{"formula": "TiN (100), bare", "case": "inhibitor layer of tris(dimethylamino)(methyl)silane (bound by SiMe(NMe2)3 → SiC7H20N3* + ½ H2), grafting density 0.6 molecules/nm², 1.78 nm² simulation cell", "xc": "r²SCAN+rVV10", "remark": "its electronic state is in doubt; this layer may not form", "E_vac − EF [eV]": 2.42}